First-principles data

(2×2)-O/Ru(0001) (0.25 ML, hcp hollow), surface Ru atom (bonded to H and 9 Ru, and to Al of the adsorbate; 1.2 Å below the adsorbate-free surface's top heavy atom) beside reacted AlHMe2 (split into CH4Al (on O and Ru) and CH3 (on Ru)), surface concentration Γ = 0.99 nm⁻² by r²SCAN+rVV10 (remark: other products may be lower) => bond length Ru-H 1.66 Å, shortest bond length Ru-Ru 2.62 Å, longest bond length Ru-Ru 2.73 Å, bond length Ru-Al (to the adsorbate) 2.49 Å